A 2D sheet of tungsten telluride (WTe2) was studied in HSE06@PBE, where its electron affinity equals 3.10 eV.
A sheet of HfO2 (on the lattice of PtO2) was studied in HSE06@PBE, where its electron affinity equals 2.75 eV.
A sheet of WSSe was studied in SCAN (remark: doubtful), where its electron affinity equals 4.26 eV.
Within HSE06@PBE, a sheet of MoSSe (remark: doubtful) is found to have an electron affinity of 3.87 eV.
Within PBEsol, a 2D sheet of Sn2CO2 is found to have an electron affinity of 6.20 eV.
A 2D sheet of platinum(IV) sulfide (PtS2) was studied in PBEsol, where its electron affinity equals 4.66 eV.
Within PBEsol, a 2D sheet of PtSSe (remark: doubtful) is found to have an electron affinity of 4.14 eV.
Within PBE, a 2D sheet of ZnSn3O4 (at the lattice parameters of CdSn3O4) (remark: doubtful) is found to have an electron affinity of 2.69 eV.
A 2D sheet of HfZrS2Se2 (in-plane εxx = εyy = -1%) was studied in HSE06@PBE, where its electron affinity equals 4.90 eV.
Within PBE0@PBE, a 2D sheet of thallium(I) iodide (TlI) (in-plane εxx = εyy = +3%) is found to have an electron affinity of 2.05 eV.
Within RPBE, a 2D sheet of SnSb2Se2Te2 (uniaxially strained by +3.2% along a shortest lattice vector) (remark: doubtful) is found to have an electron affinity of 4.49 eV.
A 2D sheet of Hf2TeSeS2 (in-plane εxx = εyy = +0.5%) was studied in LDA (remark: doubtful), where its electron affinity equals 5.20 eV.